Computed values

DFT-r2SCAN predicts that Sn2Hf2Sc2N [I4/mmm, tetragonal] has a 3d orbital population per Sc atom (occupied states) of 1.8, an occupied Sc 3d band centre relative to E_F of -1.90 eV, a 5d orbital population per Hf atom (occupied states) of 2.9, an occupied Hf 5d band centre relative to E_F of -2.83 eV, a 5s orbital population per Sn atom (occupied states) of 1.4 and an occupied Sn 5s band centre relative to E_F of -7.95 eV.
r2SCAN+U+rVV10 shifted to the HSE06 gap predicts that TiInK2I6 [P1, triclinic] has a theoretical absorption edge offset above E_g of 0.07 eV, a direct absorption edge (α = 10 μm⁻¹) of 1.87 eV, a direct optical absorption coefficient α at λ = 589 nm of 6.0 per μm and an ideal solar cell efficiency for a 0.5 μm thick absorber with direct absorption only of 23.5 %.
DFT-r2SCAN gives ZnAgFe [P4/nmm, tetragonal] a Fermi-level density of states of 0.43 per eV per atom.
DFT-r2SCAN gives IrPr2K2O7 [R-3c, rhombohedral] an avg. Bader charge (K) of 0.85 e, an avg. Bader charge (Pr) of 2.20 e, an avg. Bader charge (Ir) of 2.22 e and an avg. Bader charge (O) of -1.19 e.
r2SCAN shifted to the HSE06 gap predicts that KScO2 [P63/mmc] has a direct absorption edge (α = 1 μm⁻¹) of 6.03 eV, a theoretical absorption edge offset above E_g of 0.55 eV, a direct absorption edge (α = 10 μm⁻¹) of 6.18 eV, a direct optical absorption coefficient α at λ = 589 nm of 0.00 per μm and an ideal solar cell efficiency for a 0.5 μm thick absorber with direct absorption only of 0.0 %.
DFT-r2SCAN predicts that Al8Cu4Mg [I4/mmm, tetragonal] has a ρ × λ (worst axis) of 16.3 ×10⁻¹⁶ Ω m².
r2SCAN+U shifted to the HSE06 gap predicts that CuFe2(PO4)3 [R-3c] has a n(E ⊥ c) at 589 nm of 1.16 and a refractive index n_c at 589 nm of 1.35.
r2SCAN+rVV10 predicts that Rb2OsO2Cl4 [I4/mmm] has a V/N of 24.6 Å^3/atom.
DFT-r2SCAN gives Os2GdCP [Cmcm, orthorhombic] an occupied C 2p band centre relative to E_F of -5.01 eV, a 3p orbital population per P atom (occupied states) of 3.4 and an occupied P 3p band centre relative to E_F of -5.86 eV.
DFT-r2SCAN gives ScNbRh2Bi2 [Pmn21] a 6s orbital population per Bi atom (occupied states) of 1.6, a mean energy of the filled bismuth 6s states measured from the valence band edge of -11.62 eV, a 6p orbital population per Bi atom (occupied states) of 3.5 and a mean energy of the filled bismuth 6p states measured from the valence band edge of -3.40 eV.
DFT-r2SCAN predicts that Pt3Pd3Ni2 [Pmmm, orthorhombic] has a total DOS at the Fermi energy calculated with SOC of 1.14 per eV per atom.
r2SCAN+rVV10 predicts that PaSc2LiSe6 [R3, rhombohedral] has an average Bader volume per Li atom of 4.0 Å³, an average Bader volume per Sc atom of 10.9 Å³, an average Bader volume per Pa atom of 19.9 Å³ and an average Bader volume per Se atom of 34.3 Å³.
DFT-r2SCAN gives K2CuCr2O8·2H2O [P-1, triclinic] an energy above the ground-state hull of 0.0 meV per atom, a cohesive energy of the solid of 4.24 eV per atom and a calculated density of 2.96 g/cm3.
r2SCAN+rVV10 predicts that C10H10N4O6Zn [P21/c] has a V/N of 9.0 Å^3/atom.
r2SCAN+rVV10 predicts that Y3CeCs3Se8 [R-3m, rhombohedral] has a V_zz at the Y nucleus of 1.50 ×10²¹ V/m² and an yttrium electric field gradient (EFG) asymmetry parameter of 0.15.
DFT-r2SCAN predicts that Ni5HfGe [P4/mmm, tetragonal] has a Drude plasma frequency of 2.69 eV, a root-mean-square Fermi velocity of 4.03 ×10⁵ m/s, a figure of merit ρ_0λ of 33.5 ×10⁻¹⁶ Ω m², a smallest principal plasma frequency of 2.59 eV, a largest principal plasma frequency of 2.74 eV and a best-axis ρλ of 32.8 ×10⁻¹⁶ Ω m².